Calculated properties

Ga3AlP4 (Cm, no. 8) (-2% biaxial strain parallel to (010)) was studied in r2SCAN, where its average volume per atom equals 19.7 A^3/atom.
Within PBEsol, Nb2W2Se5Te3 (P3m1, no. 156) ((0001) biaxial strain, ε_∥ = +1%, ε_⊥ = 0) is found to have a density of states within about 0.4 eV of the Fermi energy of 0.413 states/eV per atom.